First-principles data

With r²SCAN+rVV10, we obtain for orthorhombic SmTaO4 (samarium orthotantalate) (Cmc21) a bulk modulus of 133 GPa.
Calculations on hexagonal Mn2PoTe (P-6m2) with r²SCAN+rVV10 yield a maximum magnetic moment on an individual atom of 4.36 Bohr magnetons, a net magnetization of 0.00 T and an E(lowest non-FM order) − E(FM) of -148 meV per magnetic atom.
Calculations on tetragonal EuOBr (europium(III) oxybromide) (P4/nmm) with r²SCAN+rVV10 yield a volumetric mass density of 6.71 g/cm^3, an energy above the convex hull of competing phases of -113 meV per atom, a cohesive energy of 4.99 eV per atom and a density of states at the Fermi level of 0.25 per eV per atom. In the lab, EuOBr (P4/nmm) shows a density of 6.67 g/cm³.
Calculations on LaSeBr (P21/c) with HSE06 hybrid DFT yield a computed direct gap E_g^dir of 3.26 eV.
Calculations on orthorhombic cesium cadmium aluminum telluride CsCdAlTe3 (C2221) with HSE06 hybrid DFT yield a computed direct gap E_g^dir of 2.74 eV.
With r2SCAN meta-GGA, we obtain for orthorhombic calcium titanium nitride CaTiN2 (Pmmn) a net magnetization of 0.00 μ_B/atom.
With r2SCAN meta-GGA, we obtain for Ag2O3 (Fdd2) a heat of formation of -0.04 eV per atom. In experiments on it, the formation enthalpy is 33.9 kJ/mol, or 0.0703 eV/atom (298 K).
With r²SCAN+U, we obtain for Ba2ScWO6 (I4/mmm) a heat of formation of -3.18 eV per atom.